Computed values

BEEF-vdW gives Sc2SiS (No. 166) a ΔHf of -1.3 eV/atom.
DFT (r2SCAN) predicts that Ca3YLu2Ni6 (No. 65) has a ΔHf of -0.2 eV/atom.
r²SCAN+D3(BJ) predicts that LiAgAl2Se3Te (No. 1) (remark: doubtful: it includes the strain energy of another functional's geometry) has a ΔHf of -0.9 eV/atom.
DFT (r2SCAN) predicts that ScZr3Al2 (No. 115) has a ΔHf of -0.3 eV/atom.